- Y4AgIn (P4/mmm, No. 123): OFR2 DOS within ~0.2 eV of E_F 1.316 states/eV per atom
- Ca2AgIn, film, in (100) orientation,, t_film ≈ 10 Å, surface ∥ parent {110}_cubic, outermost Ca → Sr: r2SCAN (remark: doubtful) DOS within ~0.2 eV of E_F 0.654 states/eV per atom
- PtZn3 (1 0 0) surface (I4/mmm, No. 139), 9.3 Å slab: LDA DOS within ~0.2 eV of E_F 0.277 states/eV per atom
- Hf2CuGe (0 1 0) surface (P2_1/m, No. 11), 7.5 Å slab: r2SCAN+D3(BJ)-ATM DOS within ~0.2 eV of E_F 0.636 states/eV per atom
- ZrSeTe (P6_3mc, No. 186), free-standing 2D crystal, N = 2 layers: LDA DOS within ~0.2 eV of E_F 0.243 states/eV per atom
- RhNi2Te6 (11-20) surface (P-31m, No. 162), 13.4 Å slab: optPBE-vdW DOS within ~0.2 eV of E_F 0.553 states/eV per atom
- Ni8Sn2Sb (0 0 1) surface (Immm, No. 71), 5.5 Å slab: HSE06 DOS within ~0.2 eV of E_F 0.415 states/eV per atom
- ZrAuZn2 (Fm-3m), (110) surface, 9.0 Å film: TM (remark: doubtful) DOS within ~0.2 eV of E_F 0.485 states/eV per atom
- ScSbTe (0 1 0) surface (Pnma, No. 62), 6.1 Å slab: r2SCAN DOS within ~0.2 eV of E_F 0.573 states/eV per atom
- Ir2Ni5Ga (1 1 0) surface (Fmmm, No. 69), 6.3 Å slab: PBEsol DOS within ~0.2 eV of E_F 1.476 states/eV per atom, electron spin polarization in an energy window around E_F -19.33 %, largest single-site spin moment (m_max) 0.514 Bohr magnetons
- CrB-type vanadium monoboride (1 0 0) surface, 9.0 Å slab: SCAN+rVV10 DOS within ~0.2 eV of E_F 0.607 states/eV per atom
- Ag5Ga4 (1 1 0) surface (I4/mmm, No. 139), 21.0 Å slab: HSE06 DOS within ~0.2 eV of E_F 0.276 states/eV per atom
- NiAu2Zn2, film, in (001) orientation,, film thickness ~11 Å, plane indexed on the ordered lattice, Mg replacing the outermost Zn atoms: PBEsol DOS within ~0.2 eV of E_F 0.455 states/eV per atom
- Ni3CuAl2 (Cmmm), (100) surface, 3.5 Å film: r2SCAN DOS within ~0.2 eV of E_F 0.704 states/eV per atom
- MgSc2Se (R-3m): PBEsol DOS within ~0.2 eV of E_F 0.718 states/eV per atom, mean carrier speed at the Fermi energy 2.876 10⁵ m/s, G_H 30.59 GPa, modulus of elasticity (Hill average) 77.59 GPa, stiffness matrix element C11 108.6 GPa, stiffness matrix element C12 24.73 GPa
- ScPtAg (0 0 1) surface (P4/nmm, No. 129), 8.7 Å slab: TM DOS within ~0.2 eV of E_F 0.622 states/eV per atom